DFT results

Formula & Space group & Theory & Unit cell dimension a [Å] & Lattice constant b [Å] & Lattice parameter c [Å] & Mass per unit volume [g cm⁻³] & Mean NN distance [Å] & Mean interatomic distance between lead and its 6 nearest neighbouring atoms [Å] & measured \\
\hline
PbCrO4 & Cmmm & PBEsol & 6.675 & 6.721 & 3.134 & 7.634 & 1.948 & 2.160 & PbCrO4 (crocoite, P21/c): density 6 g/cm³ \\